Computed values

HSEsol+SOC predicts that a (100)-oriented surface of Ni₃Cu₂Ga (Cmmm) (7.3 Å film) (remark: doubtful: it includes the strain energy of another functional's geometry) has a surface formation energy of 2.02 J/m^2.